{"formula": "tetragonal Y2InGe2(110) slab", "sg": "P4/mbm", "xc": "DFT-r2SCAN", "work function φ [eV]": 3.53}
{"formula": "rhombohedral Cs6SI4(10-10) slab", "sg": "R-3c", "xc": "r2SCAN+rVV10", "surface energy σ [J m-2]": 0.21}
{"formula": "triclinic S12A7", "sg": "P1", "xc": "G0W0 with spin-orbit coupling", "calculated bandgap [eV]": 5.04}
{"formula": "orthorhombic DyAg5Al7", "sg": "Imm2", "xc": "DFT-r2SCAN", "average volume per atom [Å3/atom]": 17.4}
{"formula": "tetragonal ordered MgSn0.5Ge0.5P2", "sg": "I-4", "case": "point defect Co_Sn", "xc": "the study of a defect (r2SCAN, along one configuration coordinate)", "full width at half height of the defect luminescence band at 300 K [eV]": 0.21, "defect electron-phonon coupling strength (Huang-Rhys S)": 3.4}
{"formula": "tetragonal Pd2AgAl(001) slab", "sg": "P4/mmm", "xc": "DFT-r2SCAN", "surface energy σ [J m-2]": 1.23}
{"formula": "monoclinic ordered AgIn0.5Ga0.5TeSe(001) slab", "sg": "C2", "xc": "r2SCAN+rVV10", "surface energy σ [J m-2]": 0.65}
{"formula": "hexagonal ZrPt4Ga6", "sg": "P-6m2", "xc": "DFT-r2SCAN", "elastic shear modulus [GPa]": 32, "Young's modulus [GPa]": 91}
{"formula": "monoclinic Hg11Cd12FeO24", "sg": "C2/m", "xc": "r2SCANh", "remark": "the magnetic order is undecided", "largest atomic magnetic moment [μ_B]": 2.99, "μ0M [T]": 0.06}
{"formula": "monoclinic Ba2Mg(AsO4)2", "sg": "P21/c", "xc": "SCAN", "calculated density [g/cm3]": 4.69}
{"formula": "orthorhombic Ba4ZnO", "sg": "Cmcm", "xc": "DFT-r2SCAN", "largest atomic magnetic moment [μ_B]": 0.23, "μ0M [T]": 0.00, "magnitude of the spin polarization at the Fermi level [%]": 0.00, "min(E_non-FM) − EFM [meV per magnetic atom]": -11}
{"formula": "Mn10Ge3Si3", "sg": "P-62m", "xc": "DFT-r2SCAN", "average vacancy-set energy [eV]": 1.34}
{"formula": "orthorhombic Sr2InGe3", "sg": "Pnma", "xc": "DFT-r2SCAN", "average volume per atom [Å3/atom]": 27.1}
{"formula": "orthorhombic YTa2N4", "sg": "Cmcm", "case": "dilute Cu solute", "xc": "DFT-r2SCAN", "copper heat of solution [eV]": 1.60, "enthalpy of solution of Cu at saturation [eV]": 1.60, "volume change per Cu solute atom [Å3]": -2.3, "heat of solution at saturation minus that from the element [eV]": 0.00}
{"formula": "tetragonal ordered Hf0.5Zr0.5", "sg": "P4/mmm", "xc": "DFT-r2SCAN", "elongation of the equilibrium crystal habit": 1.01, "Wulff shape flatness": 1, "weighted surface energy γ̄ (Wulff shape) [J m-2]": 1.70, "ΔEf (5 nm particle) [eV/atom]": 0.384, "Wulff crystal sphericity": 0.96, "contribution of {001} to the surface area of the equilibrium crystal shape (ECS) [%]": 13.4}
{"formula": "rhombohedral MgZr(BO3)2", "sg": "R-3", "xc": "G0W0 with spin-orbit coupling", "calculated bandgap [eV]": 7.25}
{"formula": "hexagonal WRu7(0001) slab", "sg": "P-6m2", "xc": "PET-MAD, on structures that it relaxed and DFT didn't", "remark": "on the Ru side of (0001), with the saddle 0.06 eV below the gas", "Ea(H2(g) dissociative adsorption, MLIP//MLIP) [eV]": 0.00}
{"formula": "orthorhombic Y3Cu4Ge4", "sg": "Immm", "xc": "DFT-r2SCAN", "bulk modulus [GPa]": 106}
{"formula": "monoclinic ZrSnF6", "sg": "P2/c", "xc": "DFT-HSE06", "calculated bandgap [eV]": 5.03}
{"formula": "monoclinic NbNi4Rh", "sg": "Cm", "xc": "DFT-r2SCAN", "remark": "the magnetic order is undecided", "largest atomic magnetic moment [μ_B]": 0.58, "μ0M [T]": 0.23, "magnitude of the spin polarization at the Fermi level [%]": 50, "min(E_non-FM) − EFM [meV per magnetic atom]": 4}
{"formula": "orthorhombic Bi2O2(TeO3)", "sg": "Aem2", "xc": "r2SCAN+rVV10", "depth of the electron polaron state below the conduction band minimum [eV]": 0.79, "self-trapping energy EST for electrons [eV]": 0.02, "depth of the self-trapped electron level on Bi [eV]": 0.00}
{"formula": "orthorhombic CsCdInF6", "sg": "Pnma", "case": "spin-paired calculation", "xc": "DFT-r2SCAN", "E_f [eV/atom]": -2.79}
{"formula": "Mg2VN3", "sg": "Cc", "case": "neutral N vacancy", "xc": "DFT-r2SCAN", "vacancy-induced change in total magnetic moment [μ_B]": 1}
{"formula": "Bi3AsTe6", "sg": "Cm", "xc": "r2SCAN+D4", "net magnetization [Bohr magnetons per atom]": 0.00}